Computed values

Compound; Symmetry; Case; Theory; Remark; Result
Ge1 S4 Yb2; #62; -; r2SCAN+rVV10; -; "D_calc 5.37 g/cm^3; cohesive energy E_c 4.58 eV per atom"
Br1 C8 Sc6 Ta3; #162; -; r2SCAN meta-GGA; -; magnetization M 0.00 μB/atom
Cu1 F20 In4 Sb1; #2; -; HSE06+D3; the magnetic order is undecided; magnetization M 0.08 μB/atom
Ni9 W1 Zn2; #139; (100) face; r2SCAN meta-GGA; -; workfunction 4.74 eV